DFT results

At the r2SCAN+rVV10 level, (0001)-oriented wurtzite Al$_{0.67}$Sc$_{0.33}$N between shorted (111)-oriented aluminum electrodes (8 cation planes thick, ordered alloy with zigzag chains of the rarer cation, fcc Al strained to fit the film, abrupt single-domain model, polarized from bottom to top, with one N vacancy in the layer of cation plane 6 from the bottom, one per 55 Å², neutral cell) (remark: not checked against measurements; an electrode reconstructed) shows a distance of the closest scandium atom from the vacancy site in the optimised geometry of 2.09 Å, a distance of the closest nitrogen atom from the vacancy site in the optimised geometry of 2.94 Å and a distance of the closest aluminum atom from the vacancy site in the optimised geometry of 1.90 Å.